DFT results

## Ni$_2$TiSiO$_6$ (P-1)
r²SCAN+U results
E$_{form}$: -2.39 eV per atom

## orthorhombic Ca2Si (Pnma)
HSE06 results
calculated band gap: 0.67 eV
experimental value: band gap = 0.9 eV (298 K, from conductivity slope or optical absorption edge, not stated which)

## FeGa$_3$N$_4$ (P3m1)
r2SCAN results
E$_{form}$: -0.49 eV per atom

## Tl2Sn2TaO5 (Cmmm)
r2SCAN results
density: 7.18 g/cm3

## Ir$_2$SiO$_7$ (P2)
r²SCAN+rVV10 results
density: 7.63 g/cm3
decomposition energy (negative if stable): 74 meV/atom
cohesive energy of the solid: 5.44 eV per atom
density of states at the Fermi energy: 0.35 per eV per atom

## LaFeAlGe$_2$ (P3m1)
r2SCAN results
E$_{form}$: -0.40 eV per atom

## Nb$_2$SiO$_4$ (Fd-3m)
r2SCAN results
highest magnetic moment on any atom: 0.33 μB
net magnetization: 0.00 T
magnitude of the spin polarization at the Fermi level: 0.00 %
FM stabilisation energy against the most favourable competing order: -10 meV per magnetic atom

## Ga$_2$GeSb (Amm2)
r²SCAN+rVV10 results
E$_{form}$: -0.05 eV per atom

## Zr$_5$GaBi$_2$ (Pnma)
r²SCAN+rVV10 results
magnetic moment per atom: 0.00 μ_B/atom

## Mg$_2$HgCdTe$_4$ (I-4)
HSE06 results
calculated E$_g$ (direct): 1.99 eV

## LiIrS$_2$ (P-3m1)
r²SCANh results
calculated band gap: 2.06 eV

## Ca$_3$RuO$_5$ (P-1)
r2SCAN results
atomic volume: 13.1 Å³/atom